{"formula": "Li2Ta4O11", "sg": "R-3c, No. 167", "xc": "r2SCAN+rVV10", "bulk modulus [GPa]": 172}
{"formula": "Zr3MoN6", "sg": "Cmc21, No. 36", "xc": "r²SCAN", "bulk modulus [GPa]": 189}
{"formula": "Sc2Zr2N3", "sg": "C2/m, No. 12", "xc": "r²SCAN", "bulk modulus [GPa]": 178}
{"formula": "FePd6Bi", "sg": "Fm-3m, No. 225", "xc": "r²SCAN", "bulk modulus [GPa]": 163}